PBE0+D3(BJ)-ATM run on monoclinic ScInSi2O7 in C2 finished: computed widest band gap in the vicinity of the Fermi level = 6.241 eV, computed energy separation between the highest filled and lowest empty states = 6.241 eV
r2SCAN run on CoNi2Si6 in Immm, (100) surface, 7.6 Å film finished: E_vac − EF = 5.00 eV
PBE run on Sn3GeSi8 in Cm, neutral Si vacancy (site 1 of 8), 36-atom cell, from the pure elements (remark: doubtful: it includes the strain energy of another functional's geometry) finished: formation energy E_f = 1.06 eV
optB88-vdW run on tetragonal LaIrIn5 in P4/mmm, neutral missing lanthanum atom (V_La), 28-atom supercell finished: electronic density of states near the Fermi level (within about 0.4 eV) = 0.413 states/eV per atom
HSE03 run on stannic selenide, substitutional bismuth on the tin site (Bi_Sn) in a sheet, x_Bi = 25% (remark: doubtful) finished: cell spin magnetic moment = 0.500 μ_B, highest spin magnetic moment among all atomic sites = 0.054 μ_B
RPBE run on monoclinic PtPdGeSi (010) in P2_1/m, 3.6 Å thick finished: electronic density of states near the Fermi level (within about 0.2 eV) = 0.639 states/eV per atom
PBE run on GeCO4 in Cc finished: volume = 12.6 A^3/atom
r2SCAN run on D023 zirconium trialuminide, neutral zirconium antisite on the aluminum site (Zr_Al) (site 1 of 3), 40-atom supercell finished: electronic density of states near the Fermi level (within about 0.4 eV) = 0.341 states/eV per atom
LDA (VWN) run on tetragonal ScAlN2 (110) in P4/mmm, 8.6 Å thick (remark: doubtful: it includes the strain energy of another functional's geometry) finished: E_surf = 1.32 J m⁻²
PBEsol run on trigonal MoSi3C4 in P3m1, substitutional nitrogen on the carbon site (N_C) (site 4 of 4), 1/16 substitution finished: electronic density of states near the Fermi level (within about 0.4 eV) = 0.271 states/eV per atom
PBE run on trigonal InGaSb2 (11-20) in P3m1, 4.4 Å thick finished: computed direct band gap = 1.276 eV; vs experiment: bulk Ga0.5In0.5Sb (alloy, F-43m): band gap = 0.34 eV
SevenNet-l3i5 (machine-learned potential) run on WZ aluminium arsenide (10-10), 7.0 Å thick finished: E_surf = 0.61 J m⁻²
HSE06@PBE run on BN, Ge substituting for B in a sheet, 1 in 16 finished: computed widest band gap in the vicinity of the Fermi level = 2.717 eV, computed energy separation between the highest filled and lowest empty states = 2.026 eV, cell spin magnetic moment = 1 μ_B, highest spin magnetic moment among all atomic sites = 0.180 μ_B
PBE run on trigermanium tetranitride, (0001) film, ~8 Å thick, outermost N replaced by Sb finished: mean nearest-neighbour (NN) spacing = 1.924 Å, thickness d from the bottommost to the topmost atom = 9.047 Å, separation between a replacement atom and the closest atom in the rest of the thin film = 3.035 Å
PBEsol+D3 run on trigonal ZnHgSTe (11-20) in P3m1, 8.6 Å thick finished: electron affinity (EA) = 4.37 eV
PBE run on trigonal ScInGa2O6 in P-3m1, substitutional lead on the gallium site (Pb_Ga), 1/6 substitution (remark: doubtful: it includes the strain energy of another functional's geometry) finished: substitution energy = 3.47 eV
PBE run on tetragonal Li3Si2 in P4/mbm finished: volume = 15.9 A^3/atom
r2SCAN run on GeSiO4 in C2221 finished: formation energy from the elements = -2.37 eV per atom
SCAN run on baddeleyite-type TaNO, substitutional phosphorus on the oxygen site (P_O), 1/8 substitution finished: cell spin magnetic moment = 1 μ_B, highest spin magnetic moment among all atomic sites = 0.288 μ_B
PET-OMAD-S (machine-learned potential) run on monoclinic HfZr2In3C6 in Pm finished: arithmetic mean of the Voigt and Reuss shear moduli = 81.01 GPa, VRH Young's modulus = 210.3 GPa, highest zone-center phonon frequency of the computed cell = 600.8 1/cm, ZrInC2–HfInC2 mixing energy (P2/m endmembers as reference) = -0.953 meV atom⁻¹
LDA run on cubic sodium tetrathiotantalate in P-43m, neutral missing sulfur atom (V_S), relative to the pure elements, supercell of 32 atoms (remark: doubtful: it includes the strain energy of another functional's geometry) finished: formation energy E_f = 3.84 eV
LDA run on ThAgPO, (100) film, thickness t ≈ 8 Å (ordered-cell indices), Hf substitution at the outermost Th sites finished: electron affinity (EA) = 4.05 eV
PBEsol run on tetragonal ZrTaC2 in P4/mmm finished: volume = 11.7 A^3/atom
r²SCAN+D3(BJ) run on trigonal In2GaS4 in P3m1 finished: electronic density of states near the Fermi level (within about 0.4 eV) = 0.353 states/eV per atom